* undercoordinated N atom with a dangling bond and back bonds to two Ga and one Al near the interface between Al2O3 and (0001) Al0.25Ga0.75N, 1.1 Å into the Al0.25Ga0.75N from interface 2, the N face, (000-1), of Al0.25Ga0.75N against Al2O3, total charge +1, reaction: among the atoms of N-H + H on an anion, a step that breaks N-H and O-H and forms N-H and O-H: HISS (remark: one path at one site in one model; a more direct path may be much lower; more than one step, with one saddle converged; not checked against measurements) energy of the transition structure minus the summed energies of a lone neutral dangling bond, a gas-phase H2 molecule and a hole at the Al0.25Ga0.75N VB maximum -3.28 eV